DFT results

| Crystal | Case | Theory | Remark | Energetically most favorable coverage on a per-molecule basis (out of 2.25, 2.63 and 3.16) [molecules/nm²] |
|---|---|---|---|---|
| clean copper (100) surface | ordered monolayer of the alcohol C10H5F17O (R-OH → RO* + ½ H2, R = 1H,1H,2H,2H-perfluorodecyl) | rev-vdW-DF2 | this kind of calculation missed its lab check | 2.63 |